DFT results

Ti occupying Ni sites at a symmetric tilt boundary in CsCl-type NiAl (Σ = 5, boundary plane (210), tilt axis [001]), solute coverage of 1.36 nm⁻² by DFT-r2SCAN → minimum Ti-Ni internuclear distance 2.38 angstrom, minimum Ti-Al internuclear distance 2.61 angstrom, dilation normal to the GB plane relative to the clean GB 0.11 angstrom